With ωB97M-V//r2SCAN+rVV10, we obtain for the reaction O-H* + Si3H8 → O-SiH2(SiH3)* + SiH4 on non-crystalline HfO2 with 6.7 surface OH groups per square nanometer (A = 1.19 nm² per cell) (remark: r2SCAN+rVV10 missed its lab check on barriers; one patch of a glass that a learned potential made) a ΔE‡ (from the adsorbed state) of 1.20 eV and a transition-state energy relative to the separated reactants of 0.32 eV.

With optB88-vdW//r2SCAN+rVV10, we obtain for the reaction Ru(tmm)(CO)3 → Ru(tmm)(CO)2* + CO (Ru(tmm)(CO)3 = tricarbonyl(trimethylenemethane)ruthenium) on α-cristobalite SiO2(101) with 4.9 NH2 per nm² (1.63 nm² cell) (remark: r2SCAN+rVV10 missed its lab check on barriers; a lower path may exist; the slab has a lower form; the surface is metastable, as it has a lower form) a ΔE‡ (from the adsorbed state) of 1.48 eV and a transition-state energy relative to the separated reactants of 0.79 eV.

With optB88-vdW//r2SCAN+rVV10, we obtain for the reaction RuEt(CO)2* + H2 → RuH(CO)2* + C2H6 on TiN(111), with a full layer of O in the places of the next N, and H on one O in three, carrying the product of O-H* + RuCpEt(CO)2 → O-RuEt(CO)2* + CpH (0.93 nm² cell) (remark: not checked against measurements; a higher saddle may lie on the way; the precursor's own reaction is doubtful) a ΔE‡ (from the adsorbed state) of 1.36 eV and a transition-state energy relative to the separated reactants of 1.22 eV.